r²SCAN gives In-for-As substitution near the interface of HfO₂ with In-terminated InAs(001) (1.1 Å into the InAs from interface 2, the lower cation-terminated (001) face of InAs against HfO2, at a site bonded to 4 In) (remark: one site in one model; one charge is only metastable; includes a wider rearrangement of the stack; not converged with the cell's size; the same calculation in HSE06 missed its lab check) a transition level above valence band of InAs (+4/+3) of 0.46 eV, a transition level above valence band of InAs (+4/+2) of 0.09 eV, a transition level above valence band of InAs (+3/+2) of -0.28 eV and a transition level above valence band of InAs (+2/0) of 0.21 eV.